DFT results

We ran revTPSS on Cd<sub>3</sub>ZnSe<sub>2</sub>S<sub>2</sub> (space group Pmm2, No. 25) (remark: doubtful: it includes the strain energy of another functional's geometry) and found that its energy of mixing from Cd3ZnSe4 and Cd3ZnS4 in the Pmm2 structure is 7.401 meV/atom.